ordered Ge2.5Si0.5N4 (I-4), +2% biaxial strain in the (001) plane, other dimensions held
functional: r²SCAN
remark: doubtful
directional harmonic mean hole mass ⟨1/mh*⟩⁻¹: 1.499 m₀
energy difference ΔE with respect to the unstrained lattice: 12.99 meV atom⁻¹